DFT results

r2SCAN gives ordered CaGa0.8Al0.2 [P4/mmm] a wavelength of the reflectance dip of 500 nm and a dip reflectance of 47 %.

r2SCAN predicts that GaPt2Sn [Pnma] has an average Bader volume per Pt atom of 21.3 Å³, an average Bader volume per Ga atom of 12.8 Å³ and an average Bader volume per Sn atom of 17.6 Å³.

r2SCAN gives La2Mo3O12 [C2/c] an elastic modulus c44 of 29.7 GPa, an elastic modulus c55 of 24.9 GPa, an elastic modulus c66 of 29.2 GPa, an elastic modulus c15 of 7.2 GPa, an elastic modulus c25 of 0.8 GPa and an elastic modulus c35 of -10.8 GPa.

r2SCAN gives FO4PZn2 [C2/c] a closest P–O contact distance of 1.54 Å and a closest Zn–F contact distance of 1.98 Å.

r2SCAN gives K4IrO5 [I4] a cohesive energy with SOC of 3.75 eV/atom.

r²SCAN+rVV10 predicts that In4Se [I4/m] has a wavelength of the reflectance dip of 680 nm and a dip reflectance of 68 %.

r2SCAN predicts that Ca4Nb2O9 [P-1] has a me* of 1.40 mₑ.

HSE06 gives Ni2V2O7 [C2/m] a maximum magnitude of the atomic-sphere moment μ(Ni) of 1.72 μ_B.